DFT results

DFT-r2SCAN gives Re solute at the bcc Mo Σ5 (001) twist grain boundary (1 solute atom per 0.99 nm²) (remark: only its sign was checked against measurements) a Δ(2γ_int) per solute atom in the Rice-Wang model, solute in the as-cleaved position (negative = embrittling) of 0.40 eV and a W_sep(segregated) − W_sep(clean), as-cleaved solute position of 0.06 J m⁻².

DFT-PBEsol gives fcc Cu Σ9 (221)[1-10] symmetrical tilt grain boundary with N impurity (1 solute atom per 0.77 nm²) (remark: only its sign in r2SCAN was checked against measurements) a Rice-Wang change in work of separation per solute atom, solute at its most stable site on either fracture surface (negative if embrittling) of -0.36 eV.